amorphous Ga-Zn oxide (Ga:Zn = 1:2), Zn atom (bonded to 5 O; 3.12 Å from the defect) at interstitial H (charge -1; as a hydroxyl; nearest metals Zn at 2.4 Å, Zn at 2.4 Å, Ga at 2.5 Å, Zn at 2.9 Å and Zn at 3.1 Å) | r2SCAN (remark: not checked against measurements; a learned potential made the glass; metals trap two of the electrons, and in HSE06 such forms are almost never as stable as charge +1; includes a lasting rearrangement of the glass; without the cell's charged background, about 0.2 eV higher per unit of positive charge; with the core hole its sign may differ) | initial-state contribution to the Zn 1s binding energy shift from the average over Zn atoms in the defect-free film: -0.36 eV | initial-state Zn 1s core-level binding energy shift relative to the same atom in the defect-free structure: 0.11 eV
amorphous In-Ga-Zn oxide (In:Ga:Zn = 1:1:2), Zn atom (bonded to 5 O; 2.92 Å from the defect) at interstitial H (charge +1; as a hydroxyl; nearest metals Zn at 2.4 Å, In at 2.6 Å, In at 2.7 Å, Zn at 2.9 Å and Zn at 3.0 Å) | r2SCAN (remark: not checked against measurements; a learned potential made the glass; without the cell's charged background, about 0.2 eV higher per unit of positive charge; with the core hole its sign may differ) | initial-state contribution to the Zn 1s binding energy shift from the average over Zn atoms in the defect-free film: 0.25 eV | initial-state Zn 1s core-level binding energy shift relative to the same atom in the defect-free structure: 0.11 eV